[CCSD(T) with measured sublimation enthalpies] reaction Mo(PhMe)2(g) + chd(g) → Mo(s) + cyclo[CH2CH2CH2CH2CHCH](g) + 7/3 C6H6(g), chd: 1,3-cyclohexadiene: enthalpy of reaction at 298 K = -1.69 eV